1. HfNbC2 [P4/mmm]: AM05 heat of formation -0.81 eV/atom